Simulation summary

formula & case & theory & remark & result \\
\hline
a-GaZnO (Ga:Zn = 1:1) & O atom (bonded to 2 Ga and 1 Zn; 3.10 Å from the defect) at interstitial H (charge +1; as a hydroxyl; nearest metals Ga at 2.3 Å, Ga at 2.3 Å, Zn at 2.4 Å, Ga at 2.7 Å and Zn at 3.0 Å) & DFT-r2SCAN & not checked against measurements; a learned potential made the glass; includes a lasting rearrangement of the glass; without the cell's charged background, about 0.2 eV higher per unit of positive charge; with the core hole its sign may differ & initial-state O 1s binding-energy shift (relative to its element's mean in the defect-free film) -0.29 eV; initial-state O 1s binding-energy shift (relative to the same atom without the defect) -0.16 eV \\
a-GaZnO (Ga:Zn = 5:1) & O atom (neighbours Ga at 1.80 Å (which has 4 O), Ga at 1.92 Å (6 O), Zn at 1.95 Å (4 O)), sample 7, generated by quenching, no defect introduced & DFT-r2SCAN & not checked against measurements; a learned potential made the glass & initial-state O 1s binding-energy shift (relative to its element's mean in the defect-free film) -0.33 eV \\
amorphous InGaZnO4 (cooled at 3 K/ps) & O atom (bonded to 2 Ga and 1 Zn; 2.97 Å from the defect) at an O vacancy with one H 3.4 Å away (charge -1; as H on metal; the missing O was bonded to 2 Ga and 2 Zn; the metals nearest to the vacant site are Zn at 1.3 Å, Zn at 1.6 Å, Ga at 2.3 Å, In at 2.8 Å and Ga at 3.2 Å) & DFT-r2SCAN & not checked against measurements; a learned potential made the glass; it may ionize in a larger cell; metals trap two of the electrons, and in HSE06 such forms are almost never as stable as charge +1; without the cell's charged background, about 0.2 eV higher per unit of positive charge; with the core hole its sign may differ & initial-state O 1s binding-energy shift (relative to its element's mean in the defect-free film) -0.20 eV; initial-state O 1s binding-energy shift (relative to the same atom without the defect) -0.30 eV \\
amorphous indium gallium zinc oxide with an atomic ratio of In:Ga:Zn = 2:3:1 & O atom (bonded to 2 In and 1 Ga; 3.50 Å from the defect) at an O vacancy (charge 0; the missing O was bonded to 1 In, 1 Ga and 1 Zn; nearest metals In at 1.8 Å, Ga at 2.0 Å, Zn at 2.2 Å, In at 3.3 Å and In at 3.5 Å) & DFT-r2SCAN & not checked against measurements; a learned potential made the glass; includes a lasting rearrangement of the glass; with the core hole its sign may differ & initial-state O 1s binding-energy shift (relative to its element's mean in the defect-free film) -0.07 eV; initial-state O 1s binding-energy shift (relative to the same atom without the defect) -0.10 eV \\